Calculated properties

Compound; Space group; Case; Method; Remark; Result
conversion of the ring species cyclo[C(CH₂CH₃)CH₂CH₂CH₂CH]* to cyclo[C(CH₂CH₃)CH₂CH₂CHCH]* with release of H* onto Al/Co-terminated CoAl(110); -; -; r2SCAN+rVV10//rev-vdW-DF2; "not checked against measurements; the slab's lower magnetic state isn't used"; reaction energy with each species adsorbed separately -0.51 eV
pristine Ru(0001); -; "reaction Ru(tmm)(CO)3 → Ru(tmm)(CO)2* + CO* (Ru(tmm)(CO)3 = tricarbonyl(trimethylenemethane)ruthenium) at a full inhibitor layer of pentanenitrile (bound by BuCN → C5H8N* + ½ H2; 2.5 per nm²), less one molecule per cell,, 1.57 nm² cell, gas at 10 Pa"; transition-state theory on r2SCAN+rVV10; "not checked against measurements; a higher saddle may lie on the way; an unconfirmed saddle; the inhibitors move aside, over an unknown barrier; the product can fall back, so it assumes a further step that takes 1 s; with estimated vibrations"; "log10 of the net rate per site in s⁻¹ at 150 °C, ignoring competing reactions 0.3; log10 of the net rate per site in s⁻¹ at 250 °C, ignoring competing reactions 0.2; log10 of the net rate per site in s⁻¹ at 350 °C, ignoring competing reactions 0.2"
amorphous HfO2 with 6.7 OH per nm²; -; "reaction [C4H9S]* + HfCl4 → Cl* + [C4H9S]HfCl3 at a full inhibitor layer of butanethiol (bound by BuSH + OH* → C4H9S* + H2O; 3.3 per nm²), 1.19 nm² cell"; ωB97M-V//r2SCAN+rVV10; "not checked against measurements; one patch of a glass that a learned potential made"; reaction energy between isolated reactants and isolated products 0.37 eV
O vacancy with 2 added F atoms near the amorphous HfO₂/amorphous In₂O₃ interface; -; 0.0 Å into the amorphous HfO2 from interface 1; r2SCAN meta-GGA; "one site in one model; shallow levels aren't counted; includes a wider rearrangement of the stack"; q for E_VBM ≤ EF ≤ E_CBM in a-In₂O₃ 0.00 e
I41/amd TiO₂ (anatase) as a freestanding (100) slab 8 cation layers thick; -; 2×1 cell, with 2 H2O taken up on each face per 72 Å² cell; LDA on r2SCAN+rVV10 geometries; the same calculation in r2SCAN+rVV10 missed its lab check; "surface energy (mean of both faces, relative to the crystal and free H2O at 0 K) 0.41 J/m²; energy of adsorption on the initially bare film, per H₂O (negative when energetically favoured) -1.103 eV"
homogeneous gas-phase protolytic reaction between MoO₂Br₂ and HI producing MoO₂BrI and HBr; -; -; ωB97M-V//ωB97X-D3(BJ); -; "Eckart tunnelling correction κ for the highest-energy TS at 100 °C 1.2; Eckart tunnelling correction κ for the highest-energy TS at 200 °C 1.1; Eckart tunnelling correction κ for the highest-energy TS at 300 °C 1.1; Eckart tunnelling correction κ for the highest-energy TS at 400 °C 1.1"
4H-silicon carbide; -; iron in an interstitial position (Feᵢ), 4H polytype, charge -1, spin 1/2, about C1 symmetry, nucleus: Si with 4 C at 1.87 to 1.95 Å and 1 Fe at 2.25 Å, 2.25 Å from the atom with the most spin; DD-PBE0 on HSE06 geometries; -; Voronoi spin population of the atom -0.005 electrons
CH₃CHCH* dissociation to CH₃CCH* + H* on Ni-terminated δ-Ni₂Si(100) (cell axes ordered b < a < c); -; -; rev-vdW-DF2; this method missed its lab check; activation barrier relative to the adsorbed reactant 1.05 eV
Si (silicon); -; antimony-vacancy pair (Sb_Si–V_Si), charge -2, spin 1/2, about D3d symmetry; r2SCAN on HSE06 geometries; "probably depends on the cell's size; sensitive to the k-mesh"; "integrated spin density summed over all Sb sites 0.06 electrons; integrated spin density summed over all Si sites 0.94 electrons"
the gas-phase dissociation MoCp2 → MoCp + Cp; -; -; B2GP-PLYP-D3(BJ)//ωB97X-D3(BJ); not checked against measurements; bond dissociation energy at 0 K 5.70 eV
vacancy of Li at the 180° domain wall on (11-20) in R3c LiTaO3; -; the Y wall, charge -1, defect at (0.25, 0.25, 0.25) of the non-polar parent's rhombohedral cell, one defect per 81 Å² of wall; HSE06 on r2SCAN+rVV10 geometries; "not checked against measurements; uncorrected for its images' field, which can attract the wall"; "Ea for the wall step through the defect, easier direction 0.062 eV; ΔE‡ of the domain-wall step through the defect, harder direction 0.091 eV; maximum cumulative energy rise as the domain wall passes the defect, easier direction 0.156 eV; highest overall energy barrier for domain-wall motion past the defect in the harder direction 0.158 eV"
zinc-blende SiGe; F-43m; Se on Si's site, an ordered alloy, in its lowest form at each charge; r2SCAN meta-GGA; not checked against measurements; "trace of the relaxation volume tensor for q = +2, EF at the VBM 10.1 Å³; relaxation volume in charge state +2 with the Fermi level at the conduction band minimum 4.5 Å³; change in formation energy per unit tensile biaxial strain in the (001) plane for charge state +2 with the Fermi level at the valence band maximum -69 meV/%; formation energy change per unit tensile strain under [110] uniaxial stress, q = +2, EF at the valence band maximum -33 meV/%"
thermal ALD of NiSi2 on Si-terminated NiSi2(111) from Ni(dmap)2, then SiH2Cl2; -; doses: 10 Pa for 2 s then 100 Pa for 10 s, with 5 s purges, dmap: 1-dimethylamino-2-propoxide; a mean-field microkinetic model on r2SCAN+rVV10//rev-vdW-DF2 (worse than guessing on published processes); "this model missed its lab check; growth from the precursor alone may be false; the model has no sink for the precursor's carbon, so any that stays limits growth; some by-products' volatility is assumed; saturation is unsure, as dense layers rebuild the surface; no growth of NiSi2, with solid SiO2 favoured; that may be false, as this functional puts deposition too far uphill; not yet steady"; "net Ni deposition per ALD cycle at 200 °C 0.00 atoms/nm²; net Si deposition per ALD cycle at 200 °C 0.0065 atoms/nm²; net Ni deposition per ALD cycle at 300 °C 0.00 atoms/nm²; net Si deposition per ALD cycle at 300 °C 0.0060 atoms/nm²; net Ni deposition per ALD cycle at 400 °C 0.0077 atoms/nm²; net Si deposition per ALD cycle at 400 °C 0.015 atoms/nm²"
electron-induced heterolytic dissociation RuH₂(CO)₃ → RuH₂(CO)₂⁻ + CO⁺ in the gas phase; -; -; CCSD(T)//ωB97X-D3(BJ); not checked against measurements; 0 K thermochemical threshold energy 14.08 eV
Pd3Be; Cmcm; r2SCAN structure, axes a < c < b; PBEsol + Boltzmann transport with a constant mean free path; the same calculation in r2SCAN missed its lab check; "295 K Hall concentration (unsigned, from the mean Hall coefficient) 3.63 ×10²² cm⁻³; Hall mobility at 295 K divided by the mean free path in nm 1.43 cm² V⁻¹ s⁻¹"
tetragonal PbTiO3; P4mm; W on Ti's site, with the pure elements as reservoirs; r2SCAN with HSE06 band edges; not checked against measurements; "ΔHf (EF = E_VBM + Eg/2) 2.68 eV; thermodynamically stable charge state at EF = E_VBM + Eg/2 2 e"
bare Ru(0001) versus AlN(0001), with NH2 on three in four of the top Al atoms and NH3 on the rest; -; "initial uptake of tricarbonyl(trimethylenemethane)ruthenium after the inhibitor acetic acid (100 Pa; a full layer wherever it stays), precursor at 10 Pa"; transition-state theory on r2SCAN+rVV10 (no better than guessing on published processes); "this method missed its lab check on sticking probabilities; first steps on ideal surfaces, not a film's selectivity; this approach missed its lab check on selectivity; uptake on AlN may be too low; uptake on Ru(0001) is rough"; "base-10 logarithm of the uptake rate on Ru(0001) relative to AlN at 150 °C -9.2; base-10 logarithm of the uptake rate on Ru(0001) relative to AlN at 250 °C -7.8; base-10 logarithm of the uptake rate on Ru(0001) relative to AlN at 350 °C -6.7"
antiparallel bilayer of HfS2 on H-MoTe2 midway between AbA BaC and AbA CbA stacking; -; sites lettered from the bottom, anions in capitals, strained to a common lattice; optB86b-vdW; "not checked against measurements; rough, as the gap is nearly or fully closed"; out-of-plane potential difference (top minus bottom, in vacuum) -310.9 mV
α-cristobalite SiO₂(101) slab with single (Q3) silanols at a coverage of 4.9 nm⁻²; -; "C atom (in C2H6InO3; bonded to 3 H and In) of the adsorbed product of the step O-InMe2* + O3 → O-InMe(CH2-OOOH)* (earlier: InMe3 binds at O-H and loses Me as CH4), coverage 0.61 per nm²"; r2SCAN on r2SCAN+rVV10 geometries; the product may have lower forms; "ground-state partial charge on C from Bader analysis -0.36 e; net Bader charge of the core-ionized carbon atom, core-hole charge included -1.21 e; number of electrons gained by the adsorbate on core-hole formation from Bader analysis, which overestimates the charge transfer 0.11"
bare TiN(100) slab; -; "(1-ethyl-1,4-cyclohexadiene)(ethylbenzene)ruthenium adsorbed on a full inhibitor layer of acetylacetone (enol) (bound by Hacac → C5H7O2* + ½ H2; 3.4 per nm²), less one molecule per cell,, 1.78 nm² cell"; transition-state theory on r2SCAN+rVV10; "not checked against measurements; its electronic state is in doubt; with estimated vibrations"; decadic logarithm of the molecular desorption rate constant in s⁻¹ at 150 °C 12.0
amorphous SiO2 with one OH group to six Si (modelled as Si36O75H6); -; reaction Si-O + HCl → Si-Cl + H-O of one molecule with one Si-O bond, at one 1.64 Å bond picked for a low transition state, with the attacked Si bonded to 4 O, and the leaving O to 2 Si at an angle of 125° to the bond, in the product; r2SCAN+rVV10; the glass is a bond-switching model; "r(Si_attacked–O_leaving) 2.95 Å; Si–Cl_mol distance at the attacked Si 2.03 Å; distance of the transferred hydrogen atom from the molecule's chlorine atom 2.55 Å; distance between the leaving O and the transferred H 0.97 Å"
cubic diamond (Fd-3m) with 0.781% substitution of C by N (dopant density 1.4×10²¹ cm⁻³); -; periodic array of neutral dopants, at the undoped r2SCAN lattice, site symmetry 3m, no spin-orbit coupling; LAK on r2SCAN geometries; not checked against measurements; "conduction electron group velocity as a fraction of the undoped band's at the filling level for one electron per dopant atom, corrected for folding by the dopant superlattice 0.99; unfolded conduction band (CB) weight at the Fermi level for an electron density equal to the dopant density 79 %; N-derived fraction of the conduction band (CB) at the nominal Fermi level for one electron per impurity 3.0 %; percentage contribution of the replaced atom to the undoped conduction band, at the level it would fill to if each dopant gave one electron 0.8 %"
substitutional F at the O site in a-InGaZnO with In:Ga:Zn = 1:3:2; -; at an O site originally bonded to Ga at 1.89 Å, Zn at 1.99 Å, Zn at 1.99 Å, Zn at 2.00 Å; HSE06 (relaxed in HSE06); "a learned potential made the glass; not checked against measurements; one site in one model; the ion has left its site, so it's more like an interstitial near a neutral vacancy; includes a lasting rearrangement of the glass"; (1+/1-) level's depth below the conduction band minimum -0.59 eV
oxygen-vacancy–nitrogen complex near the interface of an amorphous HfO₂ film on amorphous InGa₃Zn₂O₈; -; 0.7 Å into the amorphous InGa3Zn2O8 from interface 1; HSE06 hybrid DFT; "one site in one model; a nearby site is lower; a lower state of another sort isn't counted; a lower structure may be missing; includes a wider rearrangement of the stack; not checked against measurements"; "reaction energy for defect passivation using N₂ molecules as source or sink of atoms, Fermi level at the middle of the amorphous InGa₃Zn₂O₈ band gap (exothermic negative) 0.09 eV; energy change on passivation from NH₃, evolving 3/2 H₂, with the Fermi level at midgap of amorphous InGa₃Zn₂O₈ (exothermic < 0) 1.21 eV"